Simulation summary

monoclinic CuAgCdSiTe4 (C2) / DFT-PBEsol / ΔE_mix vs. I-42m Cu2CdSiTe4 and I-42m Ag2CdSiTe4 -0.394 meV atom⁻¹